Calculations on an In atom (bonded to 5 O and 1 H; to 5 O without the defect; 1.79 Å from the defect) at interstitial H (charge -1; as H on metal; nearest metals Zn at 1.7 Å, In at 1.8 Å, Zn at 2.8 Å, In at 2.8 Å and Ga at 2.9 Å) in amorphous InGaZnO₄ with HSE06 on r2SCAN geometries (remark: such values missed their lab check, which had only other elements; a learned potential made the glass; usually not the lowest form at this charge; the sign means little, as η is near 1) yield an indium-115 quadrupolar coupling C_Q of -361 MHz.